1. AlCuAuZr (F-43m, no. 216): r2SCAN meta-GGA E$_{f}$ -0.47 eV per atom